First-principles data

At the DFT-r2SCAN level, cubic MgCu4Sb (F-43m, no. 216) shows a mean Bader charge (Mg) of 1.60 e, a mean Bader charge (Cu) of -0.30 e and a mean Bader charge (Sb) of -0.41 e.
At the DFT-r2SCAN level, Sr2Au4Zn3Ga (P-4m2) shows a mean Bader charge (Sr) of 1.46 e, a mean Bader charge (Au) of -1.03 e, a mean Bader charge (Zn) of 0.30 e and a mean Bader charge (Ga) of 0.29 e.